Calculated properties

compound  symmetry  system  functional  result
CdAs$_{2}$  P4$_{3}$2$_{1}$2, no. 96  -  r²SCAN  elastic shear modulus 22 GPa; Young's modulus of elasticity 59 GPa
Y$_{5}$AuSe$_{4}$  I4/m, no. 87  -  r²SCAN  ΔE$_{f}$ -1.83 eV/atom
La$_{16}$Cu$_{15}$ZnSb$_{32}$  I$\bar{4}$2m, no. 121  -  r²SCAN  ΔE$_{f}$ -0.84 eV/atom
Co$_{2}$O(AsO$_{4}$)  I4$_{1}$/amd, no. 141  -  r²SCAN  magnetic moment 0.00 Bohr magnetons per atom
(10$\bar{1}$2) Laves phase Mg$_{2}$Cu$_{3}$Si surface  -  -  r²SCAN  r2SCAN molecular adsorption energy of NH$_{3}$ -1.06 eV
Bi$_{2}$S$_{6}$O$_{21}$  P$\bar{1}$, no. 2  -  the study of doping limits (r2SCAN, against HSE06's band edges)  p-type pinning energy relative to the VBM 1.32 eV
Hf$_{6}$C$_{5}$  C2/m, no. 12  interstitial Zn atom  r²SCAN  binding energy of a single interstitial Zn atom -2.53 eV; intercalation voltage for one added Zn atom -1.26 V; relaxation volume Ω$_{rel}$ of an interstitial zinc atom 12.2 Å3; change in total magnetic moment of the cell on adding one Zn atom 0.00 Bohr magnetons
UPd2Al3  P6/mmm, hexagonal  -  r²SCAN  volume per atom 17.7 Å³/atom
(0 0 1) Nb$_{5}$Ge$_{3}$ surface  I4/mcm, no. 140  slab: large  learned potential, on a structure that it relaxed and DFT didn't  E$_{ads}$(H) from an ML potential on its own relaxed geometry without DFT relaxation -0.99 eV
(1 0 0) YC surface  Fm$\bar{3}$m, no. 225  -  r²SCAN  surface energy γ 1.16 J/m²
BiIn$_{2}$GaS$_{6}$  P2$_{1}$/m, no. 11  interstitial Sc atom  the study of a defect in DD-RSH-CAM (with r2SCAN+rVV10's lattice and size correction)  deepest defect level from the nearest band edge (DD-RSH-CAM) 0.98 eV
defect chalcopyrite ZnGa$_{2}$S$_{4}$  I$\bar{4}$, no. 82  -  r²SCAN  donor level depth E$_{C}$ − E$_{D}$ (hydrogenic model) 50.2 meV; effective Bohr radius of a hydrogenic donor 16.7 angstrom; static dielectric constant for point-charge screening 8.6
(01$\bar{1}$1) Li$_{2}$BaTe$_{2}$ surface  P$\bar{3}$m1, no. 164  -  r²SCAN  ionization energy 4.67 eV
Al$_{2}$GeTe  I$\bar{4}$2d, no. 122  -  r2SCANh  magnetic moment 0.00 Bohr magnetons per atom
Ag2GeTeO6  R3  -  r²SCAN  computed direct band gap 0.85 eV
BiGaO$_{3}$  Pcca, no. 54  -  r2SCAN+rVV10  magnetic moment 0.00 Bohr magnetons per atom